Simulation summary

Nd2NiB10 [Pbam]
functional: r2SCAN
elastic tensor component C11: 372 GPa
elastic tensor component C12: 135 GPa
elastic tensor component C13: 55.5 GPa
elastic tensor component C22: 384 GPa
elastic tensor component C23: 49.1 GPa
elastic tensor component C33: 490 GPa

SrMg₂(PO₄)₂ [P3̄]
functional: r²SCAN shifted to the HSE06 gap
long-wavelength index of refraction: 1.53
electronic contribution to the dielectric constant: 2.34
refractive index at 589 nm: 1.54
birefringence Δn at long wavelengths: 0.004
double refraction for 589 nm light: 0.004
V_d: 78

SrBi₂InO₆ [R3]
functional: r2SCAN
number of electrons in occupied 5p states per In atom: 0.7
centre of gravity of the occupied In 5p states with respect to the Fermi energy: -4.12 eV
number of electrons in occupied 2p states per O atom: 5.0
centre of gravity of the occupied O 2p states with respect to the Fermi energy: -3.20 eV

Ag₇CrF₁₂ [R3̄]
functional: r²SCAN+U
volume per atom: 14.6 Å^3/atom

K2Mo3As3 [P-6m2]
functional: r²SCAN+rVV10
absorptive part of the interband relative permittivity at 3 eV: 9.2
absorptive part of the interband relative permittivity at 5 eV: 9.3

Ba₂Pt₃RuO₁₂ [R3̄m]
functional: r2SCAN
density of states at the Fermi level with spin-orbit coupling: 0.35 per eV per atom

rhodium sesquisulfide [R3̄c]
functional: r2SCAN
mean Bader atomic volume of rhodium: 14.1 Å³
mean Bader atomic volume of sulfur: 17.8 Å³

SrZn₂AlSn [I4mm]
functional: r2SCAN
Zn–Al nearest-neighbor distance: 2.60 angstrom
Al–Sn nearest-neighbor distance: 2.73 angstrom
Sr–Al nearest-neighbor distance: 3.42 angstrom

HgScF₅ [Immm]
functional: r²SCAN+rVV10
E_f: -3.09 eV atom⁻¹

K₅PdO₂I [P4/mmm]
functional: r²SCAN+rVV10
V_zz at the O nucleus: 6.75 ×10²¹ V/m²
oxygen electric field gradient (EFG) asymmetry parameter: 0.00
unsigned quadrupole coupling constant (QCC) of O: 4.18 MHz
highest nuclear quadrupole resonance frequency of oxygen: 1.25 MHz
V_zz at the I nucleus: 1.31 ×10²¹ V/m²
iodine electric field gradient (EFG) asymmetry parameter: 0.00

CaSbF₆ [R3̄]
functional: r2SCAN
unsigned quadrupole coupling constant (QCC) of Sb: 9.12 MHz
highest nuclear quadrupole resonance frequency of antimony: 2.74 MHz
V_zz at the F nucleus: 11.7 ×10²¹ V/m²
fluorine electric field gradient (EFG) asymmetry parameter: 0.07

Sr3NbAs3O [Pnma]
functional: HSE06
calculated bandgap energy: 1.75 eV

Sr₂UNpO₆ [P2₁/c]
functional: r²SCAN+U shifted to the HSE06 gap
long-wavelength index of refraction: 2.05
electronic contribution to the dielectric constant: 4.19
refractive index at 589 nm: 2.16
birefringence Δn at long wavelengths: 0.024
double refraction for 589 nm light: 0.027
direct absorption onset at α = 1 μm⁻¹: 2.42 eV

Pt₃B₂ [R3̄c]
functional: r2SCAN
absorptive part of the interband relative permittivity at 3 eV: 16
absorptive part of the interband relative permittivity at 5 eV: 13

Ba₇Sn₃O₂ [Cmmm]
functional: r2SCAN
mean Bader charge on barium atoms: 1.20 e
mean Bader charge on tin atoms: -1.82 e
mean Bader charge on oxygen atoms: -1.49 e

Sc₃MgCo₂ [P4/mmm]
functional: r2SCAN
bulk modulus B_0: 72 GPa

FePt2Au [P4/mmm]
functional: r2SCAN
Fe magnetic moment: 3.43 μ_B
Pt magnetic moment: 0.37 μ_B

RhOF [P2₁]
functional: r2SCAN
number of electrons in occupied 4d states per Rh atom: 7.2
band center ε_4d − E_VBM of occupied Rh states: -2.88 eV
number of electrons in occupied 2p states per O atom: 4.8
band center ε_2p − E_VBM of occupied O states: -4.88 eV
number of electrons in occupied 2p states per F atom: 5.6
band center ε_2p − E_VBM of occupied F states: -6.26 eV

ScTiCo2Sb2 [Pmn21]
functional: r2SCAN
modulus of rigidity: 62.6 GPa
E-modulus: 162 GPa
Poisson's ratio (μ): 0.29
calculated density: 7.11 g/cc
inverse volume compressibility: 129 GPa
elastic anisotropy (universal index): 0.23

TiWP₂ [Imm2]
functional: r2SCAN
bulk modulus B_0: 197 GPa

Ni₁₂Sn₃Si [P4/mmm]
functional: r2SCAN
mean Bader charge on nickel atoms: -0.18 e
mean Bader charge on tin atoms: 0.58 e
mean Bader charge on silicon atoms: 0.44 e

Tl2ZnGeSe4 [I-42m]
functional: r²SCAN+rVV10
m_n* parallel to the (001) plane: 0.45 m_e
conduction-band effective mass along c: 0.34 m_e

Ce₈Gd₂O₁₉ [P4̄m2]
functional: r2SCAN
mean Bader charge on cerium atoms: 2.40 e
mean Bader charge on gadolinium atoms: 2.10 e
mean Bader charge on oxygen atoms: -1.23 e

KNiRuCl₆ [P312]
functional: r²SCAN+U+rVV10
electron density-of-states effective mass: 14 m_e
CB effective density of states at 300 K: 1.3e+21 per cm³
separation between the lowest conduction band and the next one of the same spin: 1.32 eV
hole eff. mass: 12 m_e
hole density-of-states effective mass: 9.2 m_e
300 K effective density of valence-band states N_V: 7e+20 per cm³